Calculated properties

[HSE06 at r2SCAN's lattice] m-HfO₂, Si-for-Hf substitution paired with a Zr-for-Hf substitution, charge state 0, C1 symmetry (remark: the structure may be metastable in r2SCAN): ⟨d(Si–O)⟩ over 3 O neighbors of the defect Si = 1.663 Å